Simulation summary

[HSE06] a-Al2O3 on a-In3GaZn2O8, In atom (bonded to 5 O at 2.04 to 2.48 Å; 4.1 Å from the defect's centre; 1.1 Å into the amorphous In3GaZn2O8 from the interface) at an O vacancy with added H (charge +3; 1.2 Å into the amorphous In3GaZn2O8 from the interface) in a stack (remark: one small model of the interface; includes a wider rearrangement of the stack; atoms move off their sites; the passivant doesn't stay bonded at the defect): ground-state IAO charge of In = 1.23 e
[HSE06] a-SiO2 on a-InGaZnO4, In atom (bonded to 5 O at 2.06 to 2.31 Å; 2.4 Å from the defect's centre; 4.5 Å into the amorphous InGaZnO4 from the interface) at C on O's site with added H (charge +7; 4.5 Å into the amorphous InGaZnO4 from the interface) in a stack (remark: one small model of the interface; includes a wider rearrangement of the stack; an unsure alignment; atoms move off their sites): ground-state IAO charge of In = 1.24 e
[HSE06] a-Al2O3 on a-InGaZnO4, In atom (bonded to 5 O at 2.15 to 2.32 Å and 1 N at 2.27 Å; bonded to the added N; 1.1 Å into the amorphous InGaZnO4 from the interface) at an O vacancy with added N (charge +1; 0.1 Å into the amorphous InGaZnO4 from the interface) in a stack (remark: one small model of the interface; includes a wider rearrangement of the stack): ground-state IAO charge of In = 1.20 e